First-principles data

When NaCoO₂ (Pmmn) is calculated with GGA-PBEsol, the magnetic moment is 0.50 Bohr magnetons per atom.
In experiments on Mn3Ga (cubic D0_3, Fm-3m), the saturation moment per atom is 0.133 μB (film, 300 K, on V-buffered MgO, possible atomic disorder). We ran GGA-PBEsol on cubic Mn₃Ga (Fm3̄m) (ε_[110] = +4.5%, uniaxial) and found that its magnetic moment is 0.01 Bohr magnetons per atom.
When Ge₂V₂Te₅ (P3̄m1) is calculated with GGA-PBE, the magnetic moment is 0.46 Bohr magnetons per atom.
When K₂MnSn₂O₆ (C222₁) is calculated with r²SCAN, the magnetic moment is 0.45 Bohr magnetons per atom.
When ordered Ta₀.₅Nb₀.₅Co₂ (R3̄m) (+4.5% (0001) biaxial strain) is calculated with r²SCAN, the magnetic moment is 1.06 Bohr magnetons per atom.
We ran PBE+U on K₆V₂O₇ (P2₁/c) and found that its magnetic moment is 0.00 Bohr magnetons per atom.
In experiments on Ru2FeSn (Fm-3m), the saturation moment per atom is 0.825 μB (Heusler, 77 K, in a field of 7 kOe). We ran LDA on Ru₂FeSn (Fm3̄m) and found that its magnetic moment is 0.98 Bohr magnetons per atom.
When W₃VS₈ (P6̄m2) (-2.25% (0001) biaxial strain) is calculated with PBE+D3(BJ), the magnetic moment is 0.06 Bohr magnetons per atom.
When GdGa₂AlO₆ (Cm) (external pressure of 3 GPa) is calculated with GGA-PBE, the magnetic moment is 0.70 Bohr magnetons per atom.
When Co₃Ir (P4/mmm) (using the Co₃Cu cell parameters) is calculated with GGA-PBEsol (remark: doubtful), the magnetic moment is 0.98 Bohr magnetons per atom.
When Ba₃LaCrO₆ (R3̄c) is calculated with r²SCAN, the magnetic moment is 0.27 Bohr magnetons per atom.
When CoCuAl₂ (P3m1) is calculated with LDA, the magnetic moment is 0.24 Bohr magnetons per atom.
When GdNiGa₂ (Cmmm) is calculated with WC, the magnetic moment is 1.78 Bohr magnetons per atom.
As measured, CoPd (phase not stated) at ambient pressure has a saturation moment per atom of 1.16 μB. We ran LDA on CoPd (R3̄m) (external pressure of 3 GPa) and found that its magnetic moment is 1.08 Bohr magnetons per atom.
When FeGe2 (Fmmm) (+2% biaxial strain in the (001) plane, other dimensions held) is calculated with GGA-PBEsol, the magnetic moment is 0.00 Bohr magnetons per atom.
When Sb₂FeGaO₆ (R3) is calculated with GGA-PBEsol, the magnetic moment is 0.50 Bohr magnetons per atom.
We ran GGA-PBE on CoNiCuAl₃ (Pm) (-0.75% (010) biaxial strain) and found that its magnetic moment is 0.10 Bohr magnetons per atom.
We ran WC on MgNi₃O₄ (R3̄m) (+2.4% (112̄0) biaxial strain) and found that its magnetic moment is 0.00 Bohr magnetons per atom.
We ran HSEsol on a free-standing 2D crystal of MnPS₃ (remark: not the ground state) and found that its magnetic moment is 1.00 Bohr magnetons per atom.
When VWSSe3 (P3m1) is calculated with PBE+D3(BJ), the magnetic moment is 0.15 Bohr magnetons per atom.
When Co₅PdGe₂Si (Amm2) is calculated with GGA-PBE, the magnetic moment is 0.46 Bohr magnetons per atom.
We ran WC on a free-standing 2D crystal of CuCl₂ (+3% in-plane uniaxial strain perpendicular to the shortest lattice vector, other dimensions fixed) (remark: doubtful) and found that its magnetic moment is 0.04 Bohr magnetons per atom.
When a sheet of CdNi2Br6 (+2% uniaxial strain in its plane, at right angles to a shortest lattice vector) is calculated with HSE, the magnetic moment is 0.44 Bohr magnetons per atom.
When Ni₂SiO₄ spinel (FM ordering) is calculated with HSE, the magnetic moment is 0.57 Bohr magnetons per atom.